Calculated properties

Task: estimate the rev-vdW-DF2 result for In substituting for one Ru atom at a depth of 4.4 Å in Ru(10-11).
Answer: Δz of In from the topmost clean-surface atoms (positive outward) -4.33 Å, off-site relaxation distance of indium 0.04 Å, shortest d(In–Ru) 2.72 Å, AIM atomic charge q_In 0.52 e and maximum displacement of the host atoms 0.15 Å